r²SCAN run on Sr2(CN2)Cl2 [C2/m], self-trapped hole finished: polaron stabilization energy = 0.67 eV, trap level above the valence band edge = 1.56 eV, strain energy of the distorted lattice = 0.89 eV, hopping barrier = 0.21 eV